{"formula": "cubic gallium arsenide", "case": "substitutional C on the Ga site, with the pure elements as reservoirs", "xc": "rev-vdW-DF2 with HSE06 band edges", "remark": "not checked against measurements", "formation energy with Fermi level in mid gap [eV]": 4.24, "most stable charge with Fermi level in mid gap [e]": 1}